formula; space group; theory; lowest optical-branch frequency at the BZ center (negative for an imaginary mode) [cm-1]
AlB4N4As; Cm; GFN1-xTB (tight binding); 49.83